Computed values

titanium tribromide (space group P-1, triclinic), 2D slab, 1 layer | PBE+D3(BJ) | cleavage energy: 0.25 J/m2
InSbSTe2 (space group R3m), sheet, 3 layers | PET-OMat-S+D3(BJ) (machine-learned potential) | cleavage energy: 0.43 J/m2
carbon (space group Fmmm, orthorhombic), 2D slab, 3 layers | rVV10 (remark: doubtful) | cleavage energy: 0.49 J/m2
yttrium monochloride (space group R-3m, rhombohedral), 2D slab, 2 layers | r2SCAN+D3(BJ) | cleavage energy: 0.23 J/m2
In2PBr (space group Pmn21), sheet, 1 layer | PBE+D3(BJ) | cleavage energy: 0.21 J/m2
magnesium tetrahydroaluminate (space group P-3m1, trigonal), 2D slab, 1 layer | r2SCAN+D3(BJ) | cleavage energy: 0.39 J/m2
In4Ga2Se5S (space group Cm), sheet, 1 layer | PET-MAD-S 1.6+D3(BJ) (machine-learned potential) | cleavage energy: 0.30 J/m2
orthorhombic germanium monosulfide, 2D slab, 1 layer | vdW-DF-C09 (remark: doubtful: it relaxed to a cell whose proportions differ from the given one's by over 8%) | cleavage energy: 0.70 J/m2